SnGeSSe (#11), ε_biax = -2% in the (001) plane by optB88-vdW -> theoretical smallest direct gap 0.658 eV
CaLu2O4 (#227) by r2SCAN -> theoretical smallest direct gap 4.240 eV
K3TeO3F3 (#146), ε_biax = +3% in the (0001) plane by PBEsol -> theoretical smallest direct gap 2.612 eV
Pb4SnS3Se2 (#139), [110] axis strained uniaxially by +2% by r2SCAN -> theoretical smallest direct gap 0.407 eV
21R-SiC (R3m), at 4 GPa by GFN1-xTB (tight binding) -> theoretical smallest direct gap 2.945 eV; vs experiment: SiC (3C, F-43m) at ambient pressure: smallest direct gap 5.8 eV (X5v-X1c critical point transition, assigned with band calculation, reflectivity)
ScInTa2O8 (P2) by PBEsol -> theoretical smallest direct gap 3.713 eV
HfSn2Se6 (C2/m) by r2SCAN -> theoretical smallest direct gap 0.977 eV
CuCoSnSe4 (Imma) by HSEsol -> theoretical smallest direct gap 0.683 eV